Computed values

Experiment gives NaBa4Sb3O12 (Im-3m) a = 8.221 Å (cubic). With r2SCAN0, we obtain for NaBa4Sb3O12 in Im-3m an a-axis length of 8.237 Å.